Computed values

Compound  Space group  System  Theory  Remark  Result
ordered Ga₀.₁₂₅Al₀.₈₇₅P  P4̄2m  Si(Al) center (site 2 of 4), 1 in 14  DFT-r2SCAN  -  substitutional energy 2.0 eV
La4Rh3  I-43d  -  DFT-PBEsol  doubtful: the average over energy may be far from the value at the Fermi level itself, and can even change the other way  electronic density of states near the Fermi level (within about 0.4 eV) 0.564 states/eV per atom
ErO₂Rb (112̄0) surface  R3̄m  3.4 Å film  DFT-HSE06  -  computed E_g 3.5 eV
PdSn (101̄0) surface  P6₃/mmc  14.1 Å film  DFT-r2SCAN  -  electron work function 4.3 eV
Ru4Al3B2  P4/mmm  neutral Al vacancy (next to 2 Al, 4 B and 8 Ru), 36-atom cell  optB88-vdW  -  electronic density of states near the Fermi level (within about 0.4 eV) 0.431 states/eV per atom
L10 IrV  P4/mmm  Fe(Ir) center, 1 in 16  MGGAC  -  electronic density of states near the Fermi level (within about 0.4 eV) 1.023 states/eV per atom
BaPtZn₃ (010) surface  Cmc2₁  18.0 Å film  DFT-PBEsol  doubtful: the cells may differ in a second way, such as a distortion that only some of them made, so their differences needn't come from the stated change  electron work function 3.0 eV
Ge₂MgSe₄Sn  Cmmm  -  evGW0@r2SCAN  doubtful: the gap is so narrow that the bands may be crossed or inverted  computed E_g 0.1 eV
ordered MoS₁.₅Te₀.₅  Pmm2  Bi(Mo) center (site 4 of 4), 1 in 8  HLE17  doubtful  net spin magnetisation per cell 0.036 μ_B; largest local spin magnetic moment μ_spin 0.042 μ_B
Al₃Cu₂Pd  P4/mmm  -  vdW-DF3-opt2  -  electronic density of states near the Fermi level (within about 0.4 eV) 0.226 states/eV per atom
AlCMo₂  R3m  -  DFT-r2SCAN  -  lattice parameter a 3.000 Å; c 20.32 Å; calculated density 7.262 g/cc; average nearest-neighbor distance 2.275 Å; shortest interatomic contact 2.112 Å
ordered AlP₀.₄As₀.₆ (100) surface  C2  17.7 Å film  PET-MAD-S 1.6 (machine-learned potential)  -  specific surface energy 1.6 J m-2
CaNi4Si6  I-42m  (001) surface, 12.6 Å film  MS-PBEl  -  electronic density of states near the Fermi level (within about 0.2 eV) 0.324 states/eV per atom
D1a MoNi₄ (101) surface  -  11.9 Å film  BEEF-vdW  -  electron work function 4.9 eV
AgAlAu₂ (110) surface  P4/mmm  8.7 Å film  DFT (LDA)  -  computed E_g 0.0 eV
Mn₃Pt (311) surface  Pm3̄m  5.4 Å film  DFT-PBEsol  doubtful  specific surface energy 2.8 J m-2